Compound & Space group & Case & Theory & Remark & Result & lab value \\
\hline
alpha-Al$_2$O$_3$ & R$\bar{3}$c, no. 167 & rhodium replacing aluminum (Rh$_{Al}$), isotropic average, with 1e20 neutral defects per cm³ & r2SCAN + T-matrix and Boltzmann transport & this method missed its lab check & lattice thermal conductivity at 200 K 52.7 W/(m K); lattice thermal conductivity at 400 K 23.0 W/(m K); lattice thermal conductivity at 600 K 15.4 W/(m K) & - \\
4H-SiC & P63mc & Cd on Si's site, 4H polytype, hexagonal (h) Si site, charge -2, no free-carrier scattering, 1e20 defects/cm³, averaged over directions & r2SCAN + T-matrix and Boltzmann transport & this method missed its lab check on dopants that give free carriers; the defect's scattering is probably a little low & lattice thermal conductivity at 200 K 244 W/(m K); lattice thermal conductivity at 400 K 124 W/(m K); lattice thermal conductivity at 600 K 87.2 W/(m K) & - \\
C & Fd$\bar{3}$m, no. 227 & magnesium on a lattice site (Mg$_{C}$), 1E20 defects/cc, defect charge -2, free-carrier scattering off & PBEsol (partly with r2SCAN force constants) + T-matrix and Boltzmann transport & the same calculation in r2SCAN missed its lab check on dopants that give free carriers; from a small supercell, whose images affect the defect strongly & lattice thermal conductivity at 200 K 1310 W/(m K); lattice thermal conductivity at 400 K 520 W/(m K); lattice thermal conductivity at 600 K 421 W/(m K) & - \\
beta-Si$_3$N$_4$ & P6$_3$/m, no. 176 & arsenic replacing nitrogen (As$_{N}$), 1E20/cm³ uncharged As substituting for 6h N, relaxed off-site, avg. over all directions & r2SCAN + T-matrix and Boltzmann transport & this method missed its lab check; may not be converged in the phonon mesh; this method makes the pure crystal's conductivity far too high & lattice thermal conductivity at 200 K 101 W/(m K); lattice thermal conductivity at 400 K 59.5 W/(m K); lattice thermal conductivity at 600 K 43.9 W/(m K) & - \\
zinc-blende GaP & F-43m & N on P's site, neutral, 1e20 defects/cm³ & r2SCAN + T-matrix and Boltzmann transport & this method missed its lab check & lattice thermal conductivity at 200 K 122 W/(m K); lattice thermal conductivity at 400 K 58.6 W/(m K); lattice thermal conductivity at 600 K 37.3 W/(m K) & - \\
diamond-cubic Ge & Fd-3m & Hf on Ge's site, neutral, Hf relaxed off the site, like an interstitial beside a vacancy, 1e20 defects/cm³ & r2SCAN + T-matrix and Boltzmann transport & this method missed its lab check; rough, as its electronic state depends on the k-points & lattice thermal conductivity at 200 K 21.3 W/(m K); lattice thermal conductivity at 400 K 14.5 W/(m K); lattice thermal conductivity at 600 K 11.4 W/(m K) & - \\
MgO & - & carbon replacing magnesium (C$_{Mg}$), 1E20 defects/cm3 of charge +2, C relaxes away from the ideal site, phonon scattering by carriers not included & HSE06 (partly with r2SCAN force constants) + T-matrix and Boltzmann transport & the same calculation in r2SCAN missed its lab check on dopants that give free carriers; the defect's scattering is probably a little low & lattice thermal conductivity at 200 K 52.2 W/(m K); lattice thermal conductivity at 400 K 28.5 W/(m K); lattice thermal conductivity at 600 K 19.6 W/(m K) & - \\
AlN & - & carbon replacing aluminum (C$_{Al}$), direction-averaged, neutral charge state, spin S = 1/2, off-site carbon, concentration 1x10^20 cm^-3 & PBEsol (partly with r2SCAN force constants) + T-matrix and Boltzmann transport & the same calculation in r2SCAN missed its lab check; leaves out scattering by the defect's spin or reorientation & lattice thermal conductivity at 200 K 277 W/(m K); lattice thermal conductivity at 400 K 131 W/(m K); lattice thermal conductivity at 600 K 88.8 W/(m K) & - \\
BN & F$\bar{4}$3m, no. 216 & titanium replacing boron (Ti$_{B}$), 1E20 defects/cc, defect charge +1, free-carrier scattering off & HSE06 (partly with r2SCAN force constants) + T-matrix and Boltzmann transport & the same calculation in r2SCAN missed its lab check on dopants that give free carriers; the defect's scattering is probably a little low; from a small supercell, whose images affect the defect strongly & lattice thermal conductivity at 200 K 513 W/(m K); lattice thermal conductivity at 400 K 309 W/(m K); lattice thermal conductivity at 600 K 267 W/(m K) & - \\
Si & - & interstitial chlorine (Cl$_{i}$), 1E20 defects/cc, defect charge +1, free-carrier scattering off & PBEsol (partly with r2SCAN force constants) + T-matrix and Boltzmann transport & the same calculation in r2SCAN missed its lab check on dopants that give free carriers; from a small supercell, whose images affect the defect strongly; rough, as an atom is too loosely held to be harmonic & lattice thermal conductivity at 200 K 118 W/(m K); lattice thermal conductivity at 400 K 58.9 W/(m K); lattice thermal conductivity at 600 K 40.0 W/(m K) & - \\
bixbyite In$_2$O$_3$ & - & gallium replacing indium (Ga$_{In}$), S$_6$ site of the In sublattice, net charge +2, 1x10^20 defects per cm^3, ignoring scattering by free electrons and holes & HSE06 (partly with r2SCAN force constants) + T-matrix and Boltzmann transport & the same calculation in r2SCAN missed its lab check on dopants that give free carriers; the defect's scattering is probably a little low; rough, as an atom is too loosely held to be harmonic & lattice thermal conductivity at 200 K 13.4 W/(m K); lattice thermal conductivity at 400 K 7.19 W/(m K); lattice thermal conductivity at 600 K 5.22 W/(m K) & - \\
ZnO & - & lanthanum replacing zinc (La$_{Zn}$), +1 charge state, 1 × 10²⁰ defects per cm³, excluding scattering by free carriers, isotropic average & PBEsol (partly with r2SCAN force constants) + T-matrix and Boltzmann transport & the same calculation in r2SCAN missed its lab check on dopants that give free carriers; the defect's scattering is probably a little low & lattice thermal conductivity at 200 K 35.2 W/(m K); lattice thermal conductivity at 400 K 19.6 W/(m K); lattice thermal conductivity at 600 K 13.2 W/(m K) & - \\
GaN & - & mean over all directions & PBEsol (partly with r2SCAN force constants) + Boltzmann transport (3- and 4-phonon and isotope scattering) & only informally compared with measurements & lattice thermal conductivity at 200 K 376 W/(m K); lattice thermal conductivity at 300 K 224 W/(m K); lattice thermal conductivity at 400 K 159 W/(m K); lattice thermal conductivity at 600 K 98.0 W/(m K) & thermal conductivity 2 W/(cm K) (wurtzite) \\
β-Ga2O3 & C2/m & interstitial H, charge +1, no free-carrier scattering, 1e20 defects/cm³, averaged over directions & HSE06 (partly with r2SCAN force constants) + T-matrix and Boltzmann transport & the same calculation in r2SCAN missed its lab check on dopants that give free carriers; the defect's scattering is probably a little low & lattice thermal conductivity at 200 K 25.2 W/(m K); lattice thermal conductivity at 400 K 11.2 W/(m K); lattice thermal conductivity at 600 K 7.35 W/(m K) & - \\
alpha-BeO & - & magnesium replacing beryllium (Mg$_{Be}$), -2 charge state, 1 × 10²⁰ defects per cm³, excluding scattering by free carriers, isotropic average & r2SCAN + T-matrix and Boltzmann transport & this method missed its lab check on dopants that give free carriers; the defect's scattering is probably a little low & lattice thermal conductivity at 200 K 95.7 W/(m K); lattice thermal conductivity at 400 K 79.8 W/(m K); lattice thermal conductivity at 600 K 65.2 W/(m K) & - \\
InAs & - & chlorine replacing arsenic (Cl$_{As}$), 1E20 defects/cc, defect charge +2, free-carrier scattering off & r2SCAN + T-matrix and Boltzmann transport & this method missed its lab check on dopants that give free carriers; the defect's scattering is probably a little low; the host's gap nearly or wholly closes in this functional & lattice thermal conductivity at 200 K 14.8 W/(m K); lattice thermal conductivity at 400 K 8.69 W/(m K); lattice thermal conductivity at 600 K 6.14 W/(m K) & - \\
ZnInGaO$_4$ & R3m, no. 160 & vanadium replacing gallium, ordered structure, charge state +2, phonon-carrier scattering neglected, defect concentration 1×10²⁰ cm⁻³, directionally averaged & PBEsol (partly with r2SCAN force constants) + T-matrix and Boltzmann transport & the same calculation in r2SCAN missed its lab check on dopants that give free carriers; the defect's scattering is probably a little low; the real, disordered material conducts heat much less well & lattice thermal conductivity at 200 K 35.3 W/(m K); lattice thermal conductivity at 400 K 15.1 W/(m K); lattice thermal conductivity at 600 K 9.57 W/(m K) & - \\
GaAs & - & platinum replacing gallium (Pt$_{Ga}$), 1E20 defects/cc, defect charge -1, free-carrier scattering off & r2SCAN + T-matrix and Boltzmann transport & this method missed its lab check on dopants that give free carriers; the defect's scattering is probably a little low; rough, as its electronic state depends on the k-points; sensitive to a small gap between the defect's levels & lattice thermal conductivity at 200 K 24.5 W/(m K); lattice thermal conductivity at 400 K 14.9 W/(m K); lattice thermal conductivity at 600 K 10.9 W/(m K) & - \\
zinc-blende BP & - & interstitial aluminum (Al$_{i}$), 1E20 defects/cc, defect charge +3, free-carrier scattering off & r2SCAN + T-matrix and Boltzmann transport & this method missed its lab check on dopants that give free carriers & lattice thermal conductivity at 200 K 403 W/(m K); lattice thermal conductivity at 400 K 180 W/(m K); lattice thermal conductivity at 600 K 124 W/(m K) & - \\
ZnSe & - & - & r2SCAN + Boltzmann transport (3- and 4-phonon and isotope scattering) & only informally compared with measurements & lattice thermal conductivity at 200 K 29.3 W/(m K); lattice thermal conductivity at 300 K 18.2 W/(m K); lattice thermal conductivity at 400 K 12.9 W/(m K); lattice thermal conductivity at 600 K 7.86 W/(m K) & thermal conductivity 0.19 W/(cm K) (300 K, lattice part) \\
InP & - & interstitial magnesium (Mg$_{i}$), 1E20 defects/cc, defect charge +2, free-carrier scattering off & r2SCAN + T-matrix and Boltzmann transport & this method missed its lab check on dopants that give free carriers; the defect's scattering is probably a little low & lattice thermal conductivity at 200 K 43.5 W/(m K); lattice thermal conductivity at 400 K 23.7 W/(m K); lattice thermal conductivity at 600 K 16.0 W/(m K) & - \\
AlAs & - & boron replacing aluminum (B$_{Al}$), neutral point defects, number density 1·10²⁰ cm⁻³ & r2SCAN + T-matrix and Boltzmann transport & this method missed its lab check & lattice thermal conductivity at 200 K 83.1 W/(m K); lattice thermal conductivity at 400 K 43.9 W/(m K); lattice thermal conductivity at 600 K 29.7 W/(m K) & - \\